Co in Fm3̄m, #225, {100}-microfaceted close-packed step (A step) on the (111) surface, no reconstruction, monolayer-high, from the (557) vicinal surface with 12.0 Å wide terraces / LDA on rescaled PBEsol geometries (remark: the same calculation in r2SCAN+rVV10 missed its lab check) / step formation energy per period 564 meV / step formation energy per length 232.9 meV/Å